{"formula": "V2MoO8", "sg": "Cmm2", "case": "+2% biaxial strain in the (001) plane, other dimensions held", "xc": "HSE12", "calculated band-gap energy [eV]": 2.6}
{"formula": "MgCdHgSe3", "sg": "No. 44", "xc": "HSE", "calculated band-gap energy [eV]": 1.5}
{"formula": "In3AlPAs3", "sg": "No. 25", "xc": "B3LYP", "calculated band-gap energy [eV]": 0.9}
{"formula": "CaCd2Sb2", "sg": "No. 164", "xc": "GLLB-SC", "calculated band-gap energy [eV]": 0.3}
{"formula": "ordered V5In0.5Ga0.5", "sg": "No. 12", "case": "+2% biaxial strain parallel to (100)", "xc": "HSE", "calculated band-gap energy [eV]": 0.0}
{"formula": "Rh3AsP", "sg": "No. 24", "case": "+0.8% biaxial strain parallel to (100)", "xc": "r²SCAN", "calculated band-gap energy [eV]": 0.0}
{"formula": "Pb3ZrTi2O9", "sg": "No. 99", "xc": "GGA-PBEsol", "remark": "doubtful: it relaxed to a cell whose proportions differ from the given one's by over 8%", "calculated band-gap energy [eV]": 1.6}
{"formula": "Mg6IrAg2", "sg": "P-3m1", "xc": "HSE", "calculated band-gap energy [eV]": 0.0}
{"formula": "MgAl2GeN4", "sg": "Pm", "xc": "r²SCAN0", "calculated band-gap energy [eV]": 4.7}
{"formula": "Ti2Au", "sg": "No. 139", "xc": "HISS", "calculated band-gap energy [eV]": 0.0}
{"formula": "BaCa2O3", "sg": "No. 71", "xc": "Hartree-Fock+SOC", "calculated band-gap energy [eV]": 11.9}
{"formula": "Ti2NiAu", "sg": "No. 99", "case": "+2.4% biaxial strain parallel to (100)", "xc": "HSE", "calculated band-gap energy [eV]": 0.0}
{"formula": "TiSi2C3", "sg": "No. 156", "case": "at 5 GPa", "xc": "evGW0@r²SCAN", "calculated band-gap energy [eV]": 1.8}
{"formula": "Li2SrPbAs2", "sg": "No. 164", "xc": "r²SCAN", "calculated band-gap energy [eV]": 0.7}
{"formula": "tetragonal hafnium oxide", "case": "under +5.4% shear between [001] and [110]", "xc": "TPSS", "calculated band-gap energy [eV]": 4.8, "expt.": "unstrained HfO2 (phase not stated): band gap 6.0 eV"}
{"formula": "ordered Sc0.5Ga0.5N", "sg": "No. 12", "xc": "HSE", "calculated band-gap energy [eV]": 2.4}
{"formula": "InAl2P2Sb", "sg": "No. 8", "case": "+2.4% uniaxial strain parallel to [100]", "xc": "SOGGA11-X", "calculated band-gap energy [eV]": 3.3}
{"formula": "GaAl3P2As2", "sg": "No. 38", "case": "at 4 GPa", "xc": "HSE", "calculated band-gap energy [eV]": 1.8}
{"formula": "LuMgNO", "sg": "P4/mmm", "case": "+3% biaxial strain in the (110) plane, other dimensions held", "xc": "LDA", "calculated band-gap energy [eV]": 0.8}
{"formula": "CaZnBiH", "sg": "No. 156", "xc": "HSE", "calculated band-gap energy [eV]": 1.1}
{"formula": "T′-lanthanum cuprate", "case": "+1% biaxial strain parallel to (001)", "xc": "HSE", "calculated band-gap energy [eV]": 0.0}
{"formula": "NiAs-type niobium monosulfide", "sg": "No. 194", "case": "+3% biaxial strain parallel to (10-10)", "xc": "HSE", "calculated band-gap energy [eV]": 0.0}
{"formula": "Mo2IrAl9", "sg": "No. 149", "xc": "HSE", "calculated band-gap energy [eV]": 0.0}
{"formula": "Hg2SeTe", "sg": "I-42d", "xc": "HSE", "calculated band-gap energy [eV]": 0.0}
{"formula": "TaZn2Sb", "sg": "I-4m2", "xc": "rSCAN", "calculated band-gap energy [eV]": 0.0}
{"formula": "rhombohedral bismuth ferrite", "case": "(0001) in-plane biaxial strain of -3%, no out-of-plane cell relaxation", "xc": "SCAN+rVV10", "calculated band-gap energy [eV]": 1.7}
{"formula": "OsSi4P4", "sg": "No. 1", "xc": "HSE", "calculated band-gap energy [eV]": 2.1}
{"formula": "In2As", "sg": "No. 194", "xc": "TM", "calculated band-gap energy [eV]": 0.0}
{"formula": "La2SSeH2", "sg": "No. 164", "xc": "QSGW", "calculated band-gap energy [eV]": 3.4}
{"formula": "ordered Mg0.5Cd0.5Se", "sg": "No. 160", "xc": "B3LYP", "calculated band-gap energy [eV]": 2.6}
{"formula": "ScMg2", "sg": "Cmcm", "xc": "HSEsol", "calculated band-gap energy [eV]": 0.0}
{"formula": "ZrTa2Ru", "sg": "P4mm", "xc": "PBEsol+DMFT", "calculated band-gap energy [eV]": 0.0}